Calculated properties

Cd₂SeTe (space group No. 25), neutral Cd-site vacancy (V_Cd) (site 1 of 6), 24-atom cell by rVV10 (remark: doubtful) -> total spin magnetic moment of the cell 0.323 μ_B, highest spin moment of any atom 0.041 μ_B
Hf₂Si (space group No. 140) by rev-vdW-DF2 -> electronic density of states near the Fermi level (within about 0.4 eV) 0.425 states/eV per atom